First-principles data

When Cd₄ZnBeS₆ in Cm is calculated with HSE06 (remark: doubtful: it includes the strain energy of another functional's geometry), the formation energy referenced to the Cmc21 phases of BeCd₂S₃ and ZnCd₂S₃ is 4.270 meV atom⁻¹.